Computed values

compound & space group & functional & average nearest-neighbor distance at the 4-coordinate Sn site [angstrom] \\
\hline
Sr2Mg2SiSn & P2_1/m, no. 11 & r²SCAN & 2.954 \\
SnAg4GeSe2Te4 & Cm, no. 8 & r²SCAN & 2.699 \\
ZnInSnN3 & Cc & HSE & 2.062 \\
SnBaLi2STeSe2 & Cm, no. 8 & HSE & 2.545 \\
Mg4Sn4TeSSe6 & Cm & GGA-PBEsol & 2.943 \\